RPBE ΔSCF on r²SCAN+rVV10 geometries gives a Se atom (bonded to 2 H, and to 2 Mo of the surface) of intact adsorbed H2Se on bare Mo(110) (coverage 0.89 per nm²) (remark: not checked against measurements; at best metastable, as a reacted form is lower) a work-function-corrected Se 3d5/2 binding energy shift vs. Se with 2 bonded H neighbours in H2Se vapour (Φ of the adsorbate-free surface added) of -1.83 eV. HSE06 ΔSCF on r²SCAN+rVV10 geometries predicts that a Se atom (in HSe; bonded to H, and to 2 Zr of the surface) of reacted H2Se (split into HSe (on Zr) and H (on O)) on bare monoclinic ZrO2(-111) (coverage 0.75 per nm²) (remark: not checked against measurements; other products may be lower) has an EB(Se 3d5/2) − EB(Se 3d5/2 of Se bonded to 2 H in gas-phase H2Se) of -3.17 eV.